DFT results

With PBEsol on r2SCAN+rVV10 geometries, we obtain for a shorted capacitor of polar (Pca21) Hf0.5Zr0.5O2 (001) between W(110) electrodes (8 cation planes thick, ordered alloy, bcc W strained to fit the film, abrupt single-domain model, polarization counted from cubic fluorite, with 1/6 O removed for each outermost cation at its top interface, at the top electrode) (remark: the same calculation in r2SCAN+rVV10 missed its lab check; includes any change in the interface's bonding) a change in electron Schottky barrier height on polarization reversal (P away from minus toward the electrode) of -0.15 eV.

Calculations on a shorted metal-ferroelectric-metal structure of Pca2_1 Hf₀.₅Zr₀.₅O₂(001) with Mo(110) as top and bottom electrodes (8 cation planes thick, ordered alloy, bcc Mo strained to fit the film, abrupt single-domain model, polarization counted from cubic fluorite, with Ti in place of all the outermost cations at its top interface, at the top electrode) with PBEsol with a finer k-mesh on r2SCAN+rVV10 geometries (remark: the same calculation in r2SCAN+rVV10 missed its lab check; includes any change in the interface's bonding) yield a change in electron Schottky barrier height on polarization reversal (P away from minus toward the electrode) of -0.63 eV.